Simulation summary

DFT-r2SCAN run on Sn7O8 [P21/c] (remark: with spin-orbit coupling) finished: energy above competing phases = 51 meV/atom
r2SCAN+rVV10 run on HgSbTeF7 [P-1] (remark: with spin-orbit coupling) finished: energy above competing phases = 77 meV/atom